monoclinic scandium magnesium germanide (Sc2Mg3Ge) (Pm, No. 6) / r2SCAN+SOC / electronic DOS in a window of about ±0.2 eV centered on the Fermi energy: 0.825 states/eV per atom
tetragonal intermetallic NbW6Al (P4/mmm, No. 123), +2.4% (001) biaxial strain / DFT (PBEsol) / electronic DOS in a window of about ±0.2 eV centered on the Fermi energy: 0.796 states/eV per atom / strain energy: 19.52 meV/atom / half-trace of the in-plane stress tensor (compression negative): 8.236 GPa